According to r2SCAN on HSE06 geometries, Cu_Zn-V_Zn in zinc oxide (charge +1, spin 2, about C1 symmetry, nucleus: Zn with 4 O at 1.94 to 2.01 Å, 4.55 Å from the atom with the most spin) (remark: the ground state is unsure; sensitive to the k-mesh; the isotropic part lacks core polarization) has an isotropic hyperfine coupling constant of ⁶⁷Zn of -5.43 MHz and a b(⁶⁷Zn) (hyperfine convention A∥ = a + 2b) of -0.62 MHz.
At the DD-PBE0 on HSE06 geometries level, Sn_Ga-V_Ga in IGZO (P2/m, No. 10) (Ga and Zn ordered in rows, charge -1, spin 1/2, about C1 symmetry, nucleus: Zn with 4 O at 1.96 to 1.99 Å, 1.99 Å from the atom with the most spin) (remark: this charge is never the stable one; the isotropic part lacks core polarization) shows an isotropic hyperfine coupling constant of ⁶⁷Zn of -15.8 MHz and a b(⁶⁷Zn) (hyperfine convention A∥ = a + 2b) of -1.30 MHz.